Calculated properties

r2SCAN run on rhombohedral Ba4 Bi1 O6 in R-3c finished: a-axis lattice constant = 10.60 Å, unit-cell edge length c = 12.97 Å, ρ = 6.750 g cm⁻³, avg. NN distance rNN = 2.448 Å
HSE06 run on Ag2ZnSiSSe3 in Cc finished: V/N = 23.5 Å³/atom
r2SCAN run on orthorhombic O4 P1 W1 in Cmcm, at 15 GPa (remark: doubtful: a missing or small moment may come from starting with too little spin, or none) finished: electronic DOS in a window of about ±0.4 eV centered on the Fermi energy = 0.514 states/eV per atom
HSE06 run on B5P2Bi2Sb in R3m finished: calculated smallest direct gap = 1.040 eV
HSE06 run on tetragonal Pb1 Sn2 Te4 Zn1 in P4mm, at 8 GPa finished: electronic DOS in a window of about ±0.2 eV centered on the Fermi energy = 0.131 states/eV per atom
PBE0 run on orthorhombic ZnSiN2 finished: calculated smallest direct gap = 5.897 eV
r2SCAN run on trigonal Mn2 Mo1 S2 Se4 in P3m1 (remark: doubtful: it includes the strain energy of another functional's geometry) finished: enthalpy of formation = -0.63 eV/atom
HSE06 run on tetragonal Ag2 Ge1 Ni1 Se4 in I-4, spins ferromagnetic (remark: doubtful) finished: enthalpy of formation = -0.34 eV/atom
EAM (force field) run on hexagonal Al6 Co1 Ti1 in P-6m2 (remark: doubtful: it relaxed to a cell whose proportions differ from the given one's by over 8%) finished: V/N = 18.2 Å³/atom
PET-OMAD-S (machine-learned potential) run on tetragonal P3 Sc2 Y1 in I4/mmm finished: VRH shear modulus G = 58.75 GPa, VRH-averaged elastic modulus E = 147.1 GPa, elastic stiffness coefficient c11 = 172.0 GPa, elastic stiffness coefficient c12 = 91.60 GPa, elastic stiffness coefficient c13 = 32.26 GPa, elastic stiffness coefficient c33 = 233.5 GPa
Stillinger-Weber (force field) run on wurtzite ZnS, +3% biaxial strain in the (11-20) plane finished: energy relative to the unstrained structure = 10.55 meV/atom, mean in-plane stress σ∥ (positive = tensile) = 2.887 GPa
HSE06+D3 run on trigonal Ga2 Mg2 S5 in P-3m1, +2% biaxial strain in the (0001) plane, other dimensions held finished: calculated Eg = 2.20 eV
GW (G0W0@r2SCAN) run on orthorhombic Bi1 Ca2 Cd1 P1 in Cmc21 finished: calculated smallest direct gap = 1.102 eV
rev-vdW-DF2 run on tetragonal Cl4 O1 Te1 in I4/m finished: V/N = 23.7 Å³/atom
PBEsol run on cubic Fe6 Ni1 Pt1 in Fm-3m, +0.75% biaxial strain in the (110) plane finished: maximum spin magnetic moment on a single atom = 2.623 μ_B, energy relative to the unstrained structure = 0.298 meV/atom, mean in-plane stress σ∥ (positive = tensile) = 0.475 GPa
PBEsol run on cinnabar CdTe in P3121, +3.6% shear strain between [11-20] and [0001] (remark: doubtful) finished: optical constant k at λ = 589 nm = 0.571
PBEsol run on orthorhombic Bi1 Sb3 Y4 in Cmmm finished: V/N = 29.0 Å³/atom
r2SCAN run on monoclinic Ag2 Al1 Ni3 in C2/m finished: electronic DOS in a window of about ±0.2 eV centered on the Fermi energy = 0.464 states/eV per atom
MACE-MPA-0 (machine-learned potential) run on tetragonal Ca3 In2 O6 in I4/mmm finished: min. optical phonon freq. at Γ (imag. as negative) = -155.9 cm-1
OFR2 run on tetragonal Au1 Mo2 in I4/mmm, on the lattice of Ta2Au finished: electronic DOS in a window of about ±0.2 eV centered on the Fermi energy = 0.984 states/eV per atom, average electron speed at the Fermi level = 4.051 10⁵ m/s
PET-OMat-S (machine-learned potential) run on RbVCl6 in C2/m (remark: doubtful: it relaxed to a cell whose proportions differ from the given one's by over 8%) finished: enthalpy of formation = -1.44 eV/atom
r2SCAN+SOC run on InTiTe2 in P4/mmm finished: electronic DOS in a window of about ±0.2 eV centered on the Fermi energy = 0.478 states/eV per atom, maximum spin magnetic moment on a single atom = 1.618 μ_B, largest orbital moment magnitude on any atom = 0.012 μ_B
HISS run on hexagonal Ca1 In1 Sn1 in P63/mmc, at 1 GPa finished: electronic DOS in a window of about ±0.2 eV centered on the Fermi energy = 0.247 states/eV per atom
r2SCAN run on tetragonal Cu2 Pd3 W1 in P4/mmm, -1% biaxial strain in the (001) plane finished: out-of-plane strain normal to (001) = 1.495 %
PBEsol run on orthorhombic Ba1 Cu1 Lu1 S2 Se1 in Cmcm finished: CBM effective mass = 0.63 m₀
HSE06 run on monoclinic C2 Mo3 N2 Ti5 in C2, +6.75% shear strain between [100] and [010] finished: calculated Eg = 0.00 eV
PBEsol run on trigonal F6 Na2 Tc1 in P-3m1 finished: enthalpy of formation = -2.29 eV/atom
LDA run on Ni2Cu4Al in R3m, -2.4% biaxial strain in the (0001) plane finished: electronic DOS in a window of about ±0.2 eV centered on the Fermi energy = 0.605 states/eV per atom, maximum spin magnetic moment on a single atom = 0.142 μ_B
N12 run on LiBa2CuSb2 in P-6m2 finished: V/N = 29.4 Å³/atom
LDA (VWN) run on orthorhombic Al4 N3 P1 in Amm2 finished: electronic DOS in a window of about ±0.2 eV centered on the Fermi energy = 0.055 states/eV per atom
rVV10 run on triclinic C30H12O4 in P-1, at 4 GPa (remark: doubtful) finished: CBM effective mass = 2.18 m₀
PBEsol run on tetragonal P2 Pt10 Sn1 Ti1 in I4/mmm finished: enthalpy of formation = -0.55 eV/atom